Computed values

## CaO₆SiTe (space group P312, trigonal)
r²SCAN results
lattice thermal conductivity along a at 300 K by the Boltzmann equation in r2SCAN: 17.38 W/(m K)
lattice thermal conductivity along b at 300 K by the Boltzmann equation in r2SCAN: 17.38 W/(m K)
lattice thermal conductivity along c at 300 K by the Boltzmann equation in r2SCAN: 6.17 W/(m K)
free path beyond which half of the heat is carried at 300 K by the Boltzmann equation in r2SCAN: 46.6 nm
mean lattice thermal conductivity with one isotope of each element at 300 K by the Boltzmann equation in r2SCAN: 13.96 W/(m K)
share of the heat-carrying phonons' scattering that is by four-phonon collisions at 300 K by the Boltzmann equation in r2SCAN: 3.1 %

## MgNd₂O₆Ti (space group P2₁/c, monoclinic)
r²SCAN results
lattice thermal conductivity along a at 300 K by the Boltzmann equation in r2SCAN: 5.92 W/(m K)
lattice thermal conductivity along b at 300 K by the Boltzmann equation in r2SCAN: 4.76 W/(m K)
lattice thermal conductivity along c at 300 K by the Boltzmann equation in r2SCAN: 6.20 W/(m K)
free path beyond which half of the heat is carried at 300 K by the Boltzmann equation in r2SCAN: 81.7 nm
mean lattice thermal conductivity with one isotope of each element at 300 K by the Boltzmann equation in r2SCAN: 5.70 W/(m K)
share of the heat-carrying phonons' scattering that is by four-phonon collisions at 300 K by the Boltzmann equation in r2SCAN: 5.4 %